Task: estimate the r²SCAN result for Co3NiGa2 [P4/mmm].
Answer: volume 11.7 Å³ per atom

Task: estimate the HSE06 result for Cu3ZnInSnO6 [P21].
Answer: volume 16.1 Å³ per atom

Task: estimate the DD-r²SCANH with spin-orbit coupling result for Cs3SnTe3 [C2/c].
Answer: calculated E_g 2.47 eV

Task: estimate the r²SCAN+rVV10 result for WCd7As16 [I222].
Answer: formation energy per atom 0.03 eV per atom